DFT results

r²SCAN gives interstitial H neighboring a Be dopant on a B site in hexagonal boron nitride (at the measured lattice, charge 0, atom: N with 1 H at 1.03 Å, 2 B at 1.48 Å and 1 Be at 1.65 Å, 1.0 Å from the defect) a Bader charge of N (ground state) of -2.02 e and a change in the Bader charge of N (from the perfect crystal) of 0.20 e.
r²SCAN on r²SCAN+rVV10 geometries predicts that an N atom (bonded to 2 C) of intact adsorbed 1,2,4-triazole on ZrO2(-111) (monoclinic, hydroxylated, bridging OH at 4.5 nm⁻²) (0.75 nm⁻² coverage) has a Bader charge of N (ground state) of -1.25 e, a Bader charge of N (with the core hole, counting its charge) of -1.10 e and an adsorbate's gain of Bader electrons with the core hole (which overstates the charge transfer) of 0.11.